* H_i in amorphous InGaZnO4 generated with a cooling rate of 270 K/ps, sample #4 (168 atoms), Fermi level at the CBM, relative to ½H2: DFT-r2SCAN (remark: a learned potential made the glass; not checked against measurements; includes a lasting rearrangement of the glass) lowest formation energy over all sites for a hydroxyl next to two trapped electrons at charge -1 -0.21 eV